First-principles data

Task: estimate the HSE06@PBE result for Hg₄TeSO₈ (P2).
Answer: calculated E_gap 2.1 eV

Q: What does HSE06 hybrid DFT give for K₃Ag₃Sb₂ (R3̄m)?
A: The calculated E_gap is 1.8 eV.

Task: estimate the GGA-PBEsol result for CaRuAsF (P4/nmm).
Answer: calculated E_gap 0.0 eV

Q: What does HSE06 hybrid DFT give for NbVO₅(010) surface (P2₁/m) (thickness t = 7.4 Å)?
A: The calculated E_gap is 3.5 eV.

Task: estimate the r2SCAN meta-GGA result for LaAu₂AgAl₂(112̄0) surface (P3̄m1) (thickness t = 11.0 Å).
Answer: calculated E_gap 0.0 eV

Task: estimate the HSE12s result for Hf₆C₃O₂ (C2/m).
Answer: calculated E_gap 0.0 eV

Task: estimate the HSE06 hybrid DFT result for SrCa₃Zn(010) surface (Cm) (thickness t = 8.2 Å).
Answer: calculated E_gap 0.0 eV

Task: estimate the HSE06 hybrid DFT result for BaMg2Ag2Ga2 (R-3m).
Answer: calculated E_gap 0.0 eV

Task: estimate the r2SCAN meta-GGA result for Al₂SnBr₆ (R3).
Answer: calculated E_gap 2.6 eV

Q: What does HSE06 hybrid DFT give for the (010) surface of Mg2GeSiO6 (P21/c) (5.0 Å film)?
A: The calculated E_gap is 4.4 eV.

Task: estimate the HSE06 hybrid DFT result for KRbSe₂O₈F₂ (P1).
Answer: calculated E_gap 5.3 eV

Q: What does HISS give for PdPt5Cu4 (P2/m)?
A: The calculated E_gap is 0.0 eV.

Q: What does B3LYP give for Sn₄SeS₃C₄N₄F₄ (Pm)?
A: The calculated E_gap is 3.9 eV.

Task: estimate the WC result for Ta₃Si₂ (P4/mbm).
Answer: calculated E_gap 0.0 eV

Task: estimate the HSE06+D3 result for a two-dimensional structure of ZrSn₂S₆ (P3̄1m) (2-layer-thick film).
Answer: calculated E_gap 1.9 eV

Task: estimate the r2SCAN meta-GGA result for NbCo₃ (Fmmm).
Answer: calculated E_gap 0.0 eV

Task: estimate the HSE06 hybrid DFT result for Nb₄Mo₃Cr(110) surface (P4/mmm) (thickness t = 11.2 Å).
Answer: calculated E_gap 0.0 eV

Q: What does HSE06 hybrid DFT give for Cd₂ZnTe₃ (Cc)?
A: The calculated E_gap is 1.7 eV.

Task: estimate the HSE06 hybrid DFT result for BaAgCuSe₂ (Cmme).
Answer: calculated E_gap 1.9 eV

Task: estimate the HSE06 hybrid DFT result for Sc₅RuPd₄(110) surface (P4/mmm) (thickness t = 4.6 Å).
Answer: calculated E_gap 0.0 eV

Task: estimate the HSE06 hybrid DFT result for a (110) surface slab of Ru₂Rh₂NiAl₅ (roughly 8 Å in thickness, outermost Ru sites occupied by Ir).
Answer: calculated E_gap 0.0 eV

Task: estimate the GGA-PBEsol result for Ta₅Pt(010) surface (Cmmm) (thickness t = 6.7 Å).
Answer: calculated E_gap 0.0 eV

Q: What does HSE06 hybrid DFT give for Rb₂TeAt₆(101) surface (I4/m) (thickness t = 6.7 Å)?
A: The calculated E_gap is 2.1 eV.

Q: What does r2SCAN meta-GGA give for CdZn₄S₂Te₃(112̄0) surface (R3m) (thickness t = 6.2 Å)?
A: The calculated E_gap is 2.2 eV.